When RbMgPO4 (Pnma) is calculated with DFT (r2SCAN) (remark: has imaginary modes), the ε∞ is 2.24, the n is 1.50, the double refraction is 0.005, the reflectance R (hν < Eg) is 0.040, the electronic polarisability is 8.07 Å³ per formula unit and the frequency of the highest polar LO mode is 1196 cm-1.